Computed values

Formula  Space group  Functional  Result
MnMgBaS3  Cmcm, orthorhombic  r²SCAN  shortest Mn–S bond length 2.35 angstrom; shortest Mg–S bond length 2.62 angstrom; shortest Ba–S bond length 3.21 angstrom
Cs3As2Br6Cl3  P-3m1, trigonal  r2SCAN+rVV10  shortest As–Br bond length 2.49 angstrom; shortest As–Cl bond length 2.72 angstrom; shortest Cs–Cl bond length 3.60 angstrom
ZnLi6Ge2  C2/m, monoclinic  r²SCAN  shortest Zn–Ge bond length 2.35 angstrom; shortest Li–Ge bond length 2.61 angstrom; NN Li–Li separation 2.63 angstrom
Ga5Ru3La2  Ibam, orthorhombic  r²SCAN  shortest Ru–Ga bond length 2.54 angstrom; shortest La–Ru bond length 3.09 angstrom
Ga2V2Ta  P4/mbm, tetragonal  r²SCAN  NN Ga–Ga separation 2.42 angstrom; shortest V–Ga bond length 2.50 angstrom; shortest Ta–Ga bond length 2.68 angstrom
Mn6ScAs4  P-6m2, hexagonal  r²SCAN  shortest Mn–As bond length 2.44 angstrom; shortest Sc–As bond length 2.90 angstrom
RhAg6F8  R-3m, rhombohedral  r²SCAN  shortest Rh–F bond length 1.96 angstrom; shortest Ag–F bond length 2.38 angstrom
Co28Al  I-43m  r²SCAN  NN Co–Co separation 2.21 angstrom; shortest Co–Al bond length 2.67 angstrom
Hf5Zn4Al  P4/mmm  r²SCAN  shortest Hf–Zn bond length 2.82 angstrom; shortest Hf–Al bond length 2.91 angstrom
RhCoSi  Cmcm, orthorhombic  r²SCAN  NN Co–Co separation 2.37 angstrom; shortest Co–Si bond length 2.38 angstrom; shortest Rh–Si bond length 2.44 angstrom
Hf3V2Al6  Pmmn  r²SCAN  shortest V–Al bond length 2.58 angstrom; NN Al–Al separation 2.60 angstrom; shortest Hf–Al bond length 2.79 angstrom
Rb3Ce2BiTe6  C2/m  r2SCAN+rVV10  shortest Bi–Te bond length 3.17 angstrom; shortest Ce–Te bond length 3.21 angstrom; shortest Rb–Te bond length 3.63 angstrom
Sn4IrRuMg2  Amm2, orthorhombic  r²SCAN  shortest Ir–Sn bond length 2.72 angstrom; shortest Ru–Sn bond length 2.72 angstrom; shortest Mg–Ru bond length 2.80 angstrom; shortest Mg–Ir bond length 2.81 angstrom
Li2HoSbS4  P2/m  r²SCAN  shortest Li–S bond length 2.70 angstrom; shortest Ho–S bond length 2.72 angstrom; shortest Sb–S bond length 2.74 angstrom
Mg3Tl4Cl10  I4/mmm, tetragonal  r2SCAN+rVV10  shortest Mg–Cl bond length 2.45 angstrom; shortest Tl–Cl bond length 3.14 angstrom
Bi3Th5  P63/mcm, hexagonal  r2SCAN+rVV10  NN Th–Th separation 3.23 angstrom; shortest Th–Bi bond length 3.24 angstrom
SnRhMgSc  F-43m, cubic  r²SCAN  shortest Mg–Sn bond length 2.85 angstrom; shortest Sc–Mg bond length 2.85 angstrom; shortest Sc–Rh bond length 2.85 angstrom
GaInAu6Ba2  C2/m, monoclinic  r²SCAN  shortest Au–Ga bond length 2.56 angstrom; shortest Au–In bond length 2.72 angstrom; shortest Ba–Au bond length 3.49 angstrom
VInLiCl6  P-31c, trigonal  r2SCAN+U  shortest V–Cl bond length 2.50 angstrom; shortest In–Cl bond length 2.53 angstrom; shortest Li–Cl bond length 2.67 angstrom
SnPdRhSc  F-43m, cubic  r²SCAN  shortest Rh–Sn bond length 2.80 angstrom; shortest Sc–Pd bond length 2.80 angstrom
NpNiAgO6  P-31c, trigonal  r2SCAN+U  shortest Ni–O bond length 1.99 angstrom; shortest Np–O bond length 2.01 angstrom; shortest Ag–O bond length 2.22 angstrom
Ti3C2  Fddd, orthorhombic  r²SCAN  shortest Ti–C bond length 2.09 angstrom
Rb2B2P2O9  P-1, triclinic  r²SCAN  shortest B–O bond length 1.39 angstrom; shortest P–O bond length 1.49 angstrom; shortest Rb–O bond length 2.85 angstrom
Mo4Eu2O15  P-1, triclinic  r²SCAN  shortest Mo–O bond length 1.72 angstrom; shortest Eu–O bond length 2.30 angstrom
Sr3ScSn2O9  P-3m1  r²SCAN  shortest Sn–O bond length 2.02 angstrom; shortest Sc–O bond length 2.06 angstrom; shortest Sr–O bond length 2.85 angstrom
C30H24Cl6N4O8Zn2  P-1, triclinic  r2SCAN+rVV10  shortest H–C bond length 1.08 angstrom; shortest C–O bond length 1.25 angstrom; shortest N–C bond length 1.32 angstrom; NN C–C separation 1.38 angstrom; shortest C–Cl bond length 1.73 angstrom; shortest Zn–O bond length 1.95 angstrom
NpCd2CsBr8  P-3, trigonal  r2SCAN+rVV10  shortest Cd–Br bond length 2.52 angstrom; shortest Np–Br bond length 2.89 angstrom; shortest Cs–Br bond length 3.99 angstrom
Na2Ru(OH)6  P-3  r2SCAN+rVV10  shortest O–H bond length 0.97 angstrom; shortest Ru–O bond length 2.01 angstrom; shortest Na–O bond length 2.31 angstrom
Al2Zr9Hf  P4/mmm, tetragonal  r²SCAN  NN Zr–Zr separation 3.08 angstrom; shortest Zr–Al bond length 3.11 angstrom; shortest Hf–Zr bond length 3.13 angstrom
AlMo2B2  P4/mbm, tetragonal  r²SCAN  NN B–B separation 1.85 angstrom; shortest Mo–B bond length 2.33 angstrom; shortest Al–B bond length 2.36 angstrom
CuCo2Ti  Fm-3m, cubic  r²SCAN  shortest Co–Cu bond length 2.51 angstrom; shortest Ti–Co bond length 2.51 angstrom
Tl3Au2Br7  I4/mmm  r2SCAN+rVV10  shortest Au–Br bond length 2.63 angstrom; shortest Tl–Br bond length 3.17 angstrom